Simulation summary

Task: estimate the r2SCAN result for CuAmO2 in R-3m.
Answer: G 29 GPa and modulus of elasticity 79 GPa

Q: What does r2SCAN+D4 give for La6(OH)2As5 in R-3m?
A: The V/N is 23.8 A^3/atom.

Task: estimate the r2SCAN+rVV10 result for the (131) surface of Ca6Bi2S3 in C2/m.
Answer: specific surface energy 0.47 J m-2

Task: estimate the PET-MAD, on structures that it relaxed and DFT didn't result for FeB(001) in Pccn (remark: on (001), with the saddle 0.31 eV below the gas).
Answer: energy barrier for dissociating gaseous H2 on the surface from a machine learning force field (MLFF), with structures optimised by the same model 0.00 eV

Task: estimate the r2SCAN result for ZnZr(PO4)2 in I-4m2.
Answer: crystal density 4.58 g cm⁻³ and atomisation energy per atom 5.72 eV atom⁻¹

Q: What does r2SCAN give for CoIr2B2 in R-3m?
A: The magnetization M is 0.24 μ_B/atom.

Task: estimate the PBEsol result for Ta2ReB2 in Pmmn.
Answer: calculated VBM–CBM gap 0.00 eV

Task: estimate the r2SCAN+rVV10 result for KLaS2 in R-3m.
Answer: crystal density 3.51 g cm⁻³, energy relative to competing phases -108 meV per atom and atomisation energy per atom 5.03 eV atom⁻¹

Task: estimate the r2SCAN+U result for Mg2MnGeO6 in R3.
Answer: crystal density 4.66 g cm⁻³ and energy relative to competing phases 6 meV per atom

Task: estimate the r2SCAN+rVV10 result for BaHgSe2 in Pmc2_1.
Answer: bulk modulus 37 GPa

Task: estimate the HSE06 result for Ag2MgSn2Cl8 in C2.
Answer: calculated VBM–CBM gap 4.09 eV

Q: What does r2SCAN give for LuZrSn in P4/nmm?
A: The magnetization M is 0.00 μ_B/atom.